Simulation summary

Task: estimate the TM result for Hf<sub>2</sub>Rh<sub>3</sub> (space group I4/mmm) (remark: doubtful: it includes the strain energy of another functional's geometry).
Answer: formation enthalpy -0.77 eV atom⁻¹

Q: What does MACE-MPA-0 (machine-learned potential) give for PdZnO<sub>2</sub> (space group R-3m)?
A: The formation enthalpy is -0.84 eV atom⁻¹.

Q: What does PET-MAD-S 1.6 (machine-learned potential) give for ordered YSn<sub>0.5</sub>Ge<sub>0.5</sub> (space group Amm2) (superlattice, 1/1 stacking)?
A: The formation enthalpy is -0.90 eV atom⁻¹.

Task: estimate the r2SCAN result for ScTi<sub>3</sub>P<sub>2</sub> (space group I4mm).
Answer: formation enthalpy -1.18 eV atom⁻¹

Q: What does r2SCAN give for TaNbB<sub>3</sub> (space group C2/m) (superlattice, 2/2 stacking)?
A: The formation enthalpy is -0.80 eV atom⁻¹.

Q: What does PBEsol give for HfNb<sub>2</sub>N (space group P4/nmm)?
A: The formation enthalpy is -0.89 eV atom⁻¹.

Task: estimate the PET-OMAD-S (machine-learned potential) result for Ba₃STeSe (space group P2/c, No. 13) (superlattice with 2/2 periodicity).
Answer: formation enthalpy -1.95 eV atom⁻¹

Task: estimate the MACE-MPA-0 (machine-learned potential) result for Ti2CdAu (space group P21/m) (2 + 2 superlattice).
Answer: formation enthalpy -0.21 eV atom⁻¹

Task: estimate the r2SCAN result for indium(II) sulfide (space group Pnnm).
Answer: formation enthalpy -0.70 eV atom⁻¹
In experiments on it, the formation enthalpy is -33.6 kcal/mol (298 K, combustion calorimetry).

Task: estimate the RPA@r2SCAN result for TaMoRh<sub>2</sub> (space group P4/mmm) (superlattice, 1/1 stacking).
Answer: formation enthalpy -0.32 eV atom⁻¹

Q: What does RPA@r2SCAN give for Nb<sub>2</sub>Al<sub>3</sub>Pt<sub>3</sub> (space group Pmmm) (superlattice, 1/1 stacking)?
A: The formation enthalpy is -0.62 eV atom⁻¹.

Task: estimate the SevenNet-l3i5 (machine-learned potential) result for YPd<sub>2</sub>SiP (space group I4mm).
Answer: formation enthalpy -0.99 eV atom⁻¹

Task: estimate the r2SCAN result for Zr<sub>3</sub>Ru<sub>2</sub>Ir (space group P4/mmm).
Answer: formation enthalpy -0.77 eV atom⁻¹

Task: estimate the HSE06 result for SrRhNiSb2 (space group P4/nmm) (remark: doubtful: it includes the strain energy of another functional's geometry).
Answer: formation enthalpy -0.75 eV atom⁻¹

Task: estimate the HSE06 result for B1 columbium carbide.
Answer: formation enthalpy -0.70 eV atom⁻¹
Experimentally, NbC (Fm-3m) has a formation enthalpy of -140.7 kJ/mol, or -0.7291 eV/atom (298 K).

Q: What does LAK give for zircon-type lutetium vanadate (remark: doubtful: it includes the strain energy of another functional's geometry)?
A: The formation enthalpy is -3.32 eV atom⁻¹.

Task: estimate the RPA@r2SCAN result for trigonal barium silicide.
Answer: formation enthalpy -0.39 eV atom⁻¹
In the lab, BaSi2 (Pnma) shows a formation enthalpy of -36.6 kcal/mol (298 K).

Task: estimate the PBEsol result for MoCr<sub>5</sub>Al<sub>2</sub> (space group P-4m2).
Answer: formation enthalpy -0.07 eV atom⁻¹

Task: estimate the r2SCAN result for SrNiPdGaSi (space group P4/nmm) (1 + 1 superlattice).
Answer: formation enthalpy -0.65 eV atom⁻¹

Q: What does WC give for HfZr6In (space group P-6m2) (remark: doubtful: it includes the strain energy of another functional's geometry)?
A: The formation enthalpy is -0.09 eV atom⁻¹.

Q: What does PET-MAD-S 1.6 (machine-learned potential) give for Ba2ScBiN6 (space group P4/mmm) (1 + 1 superlattice)?
A: The formation enthalpy is 0.27 eV atom⁻¹.

Task: estimate the r2SCAN result for CoPdPt6Si4 (space group Pm) (remark: doubtful: it includes the strain energy of another functional's geometry).
Answer: formation enthalpy -0.59 eV atom⁻¹

Q: What does rev-vdW-DF2 give for ordered SnBiTe<sub>1.5</sub>Se<sub>1.5</sub> (space group Pm) (superlattice, 1/1 stacking)?
A: The formation enthalpy is -0.28 eV atom⁻¹.

Task: estimate the PBEsol result for Ru<sub>2</sub>BC (space group P-6m2) (superlattice, 4/4 stacking).
Answer: formation enthalpy 0.07 eV atom⁻¹

Q: What does r2SCAN give for Hf<sub>6</sub>CN (space group P312)?
A: The formation enthalpy is -0.81 eV atom⁻¹.

Q: What does LDA give for HfScGa<sub>4</sub> (space group Pmma) (superlattice, 2/2 stacking) (remark: doubtful: it includes the strain energy of another functional's geometry)?
A: The formation enthalpy is -0.50 eV atom⁻¹.

Q: What does SevenNet-l3i5 (machine-learned potential) give for La2Rh4Si4ON (space group P4/nmm) (2 + 2 superlattice)?
A: The formation enthalpy is -1.19 eV atom⁻¹.

Q: What does TM give for Ta<sub>4</sub>ReWMnCr (space group Pmm2) (superlattice, 1/1 stacking) (remark: doubtful: it includes the strain energy of another functional's geometry)?
A: The formation enthalpy is -0.19 eV atom⁻¹.

Q: What does PET-OMAD-S (machine-learned potential) give for IrGa<sub>2</sub> (space group C2/m)?
A: The formation enthalpy is -0.41 eV atom⁻¹.

Q: What does r2SCAN give for Zn<sub>3</sub>Co (space group I4/mmm) (remark: doubtful: it includes the strain energy of another functional's geometry)?
A: The formation enthalpy is 0.03 eV atom⁻¹.

Task: estimate the PET-OMat-S (machine-learned potential) result for Rb<sub>2</sub>K<sub>2</sub>AgAuP<sub>2</sub> (space group C2) (superlattice, 1/1 stacking).
Answer: formation enthalpy -0.41 eV atom⁻¹

Q: What does LDA give for TiNi2Pt2 (space group P2/m) (1 + 1 superlattice) (remark: doubtful: it includes the strain energy of another functional's geometry)?
A: The formation enthalpy is -0.22 eV atom⁻¹.